{"formula": "rhombohedral ordered LiMg₀.₅Cd₀.₅N", "sg": "R3m, No. 160", "xc": "LMBJ", "directionally averaged hole effective mass (harmonic mean) [m0]": 0.809}
{"formula": "BaMg4O5", "sg": "C2/m", "xc": "DFT-PBEsol", "directionally averaged hole effective mass (harmonic mean) [m0]": 0.982, "shear modulus (VRH average) [GPa]": 68.94, "VRH-averaged elastic modulus E [GPa]": 167.4, "ν (Hill average)": 0.214, "longitudinal sound velocity vl (polycrystalline) [km s⁻¹]": 6.636}
{"formula": "orthorhombic Cu₂ZnSnS₂Te₂", "sg": "Fmm2, No. 42", "xc": "DFT-HSE06", "directionally averaged hole effective mass (harmonic mean) [m0]": 0.250}
{"formula": "tetragonal lithium gold molybdenum oxide LiAuMoO₄", "sg": "I-4, No. 82", "xc": "DFT-r2SCAN", "remark": "doubtful: two programs disagree under PBEsol", "directionally averaged hole effective mass (harmonic mean) [m0]": 2.824}
{"formula": "tetragonal magnesium cadmium tungsten nitride MgCd₂WN₄", "sg": "I-42m, No. 121", "xc": "DFT-r2SCAN", "remark": "doubtful: two programs disagree under PBEsol", "directionally averaged hole effective mass (harmonic mean) [m0]": 2.409}
{"formula": "monoclinic Rb₄AuICl₂", "sg": "P2/m, No. 10", "xc": "DFT-r2SCAN", "directionally averaged hole effective mass (harmonic mean) [m0]": 2.075}
{"formula": "triclinic Li₂ScTlS₂Se₂", "sg": "P1, No. 1", "xc": "DFT-PBEsol", "remark": "doubtful", "directionally averaged hole effective mass (harmonic mean) [m0]": 1.141}
{"formula": "CdCN2", "sg": "I-4m2", "xc": "r2SCAN-L", "directionally averaged hole effective mass (harmonic mean) [m0]": 0.969}
{"formula": "Ba2CN2Cl2", "sg": "C2/m", "xc": "WC", "remark": "doubtful", "directionally averaged hole effective mass (harmonic mean) [m0]": 2.582}
{"formula": "orthorhombic Al₂PTaO₈", "sg": "Cmmm, No. 65", "xc": "DFT-PBEsol", "directionally averaged hole effective mass (harmonic mean) [m0]": 1.839, "shear modulus (VRH average) [GPa]": 145.9, "VRH-averaged elastic modulus E [GPa]": 363.3, "ν (Hill average)": 0.245, "longitudinal sound velocity vl (polycrystalline) [km s⁻¹]": 8.526}
{"formula": "rhombohedral BaSiF₆", "sg": "R-3, No. 148", "xc": "DFT-PBEsol", "remark": "doubtful", "directionally averaged hole effective mass (harmonic mean) [m0]": 4.356}
{"formula": "monoclinic PtTeO₃", "sg": "P2₁/m, No. 11", "xc": "rVV10", "remark": "doubtful", "directionally averaged hole effective mass (harmonic mean) [m0]": 2.065}
{"formula": "orthorhombic Cd₆STe₅", "sg": "C222, No. 21", "xc": "r2SCAN+rVV10", "directionally averaged hole effective mass (harmonic mean) [m0]": 0.221}
{"formula": "Lu3AgO6", "sg": "P2/m", "xc": "DFT-r2SCAN", "remark": "doubtful", "directionally averaged hole effective mass (harmonic mean) [m0]": 2.066}
{"formula": "AgAl3As2Se2", "sg": "P-4m2", "xc": "DFT-PBEsol", "directionally averaged hole effective mass (harmonic mean) [m0]": 0.302, "shear modulus (VRH average) [GPa]": 25.74, "VRH-averaged elastic modulus E [GPa]": 68.40, "C11 [GPa]": 111.9, "C12 [GPa]": 32.63}
{"formula": "orthorhombic scandium indium oxide ScInO₃", "sg": "Pna2₁, No. 33", "xc": "r2SCAN+D3(BJ)-ATM", "remark": "doubtful", "directionally averaged hole effective mass (harmonic mean) [m0]": 2.299}
{"formula": "rhombohedral CdAl₄Sb₄Se", "sg": "R3m, No. 160", "xc": "DFT-PBEsol", "directionally averaged hole effective mass (harmonic mean) [m0]": 0.186}
{"formula": "monoclinic magnesium lead iodide Mg₂PbI₆", "sg": "C2/m, No. 12", "xc": "rVV10", "directionally averaged hole effective mass (harmonic mean) [m0]": 0.885, "shear modulus (VRH average) [GPa]": 8.28, "VRH-averaged elastic modulus E [GPa]": 21.55, "ν (Hill average)": 0.301}
{"formula": "rhombohedral ordered Ca₂Si₀.₅Ge₀.₅", "sg": "R-3m, No. 166", "xc": "DFT-PBEsol", "remark": "doubtful", "directionally averaged hole effective mass (harmonic mean) [m0]": 0.512}
{"formula": "trigonal ordered Cd₀.₅Zn₀.₅S₀.₂₅Se₀.₇₅", "sg": "P3m1, No. 156", "xc": "DFT-r2SCAN", "directionally averaged hole effective mass (harmonic mean) [m0]": 0.365}
{"formula": "K2NaTlI4", "sg": "P2/m", "xc": "TASK", "directionally averaged hole effective mass (harmonic mean) [m0]": 1.528}
{"formula": "PbZnCd2Se2Te2", "sg": "Cm", "xc": "rev-vdW-DF2", "directionally averaged hole effective mass (harmonic mean) [m0]": 0.476}
{"formula": "kesterite BeCu₂SnSe₄", "xc": "DFT-r2SCAN", "directionally averaged hole effective mass (harmonic mean) [m0]": 0.387}
{"formula": "monoclinic zinc mercury sulfide ZnHg₂S₃", "sg": "Cc, No. 9", "xc": "DFT-r2SCAN", "directionally averaged hole effective mass (harmonic mean) [m0]": 0.203}